{"compound": "the gas-phase dissociation FeCpMe(CO)2 → FeCp(CO)2 + CH3", "method": "B2GP-PLYP-D3(BJ)//ωB97X-D3(BJ)", "remark": "not checked against measurements; spin-contaminated", "bond dissociation energy at 0 K [eV]": 2.09}
{"compound": "the gas-phase dissociation YEt2(OH) → YEt(OH) + C2H5", "method": "r²SCAN-D4//ωB97X-D3(BJ)", "remark": "not checked against measurements", "bond dissociation energy at 0 K [eV]": 2.49}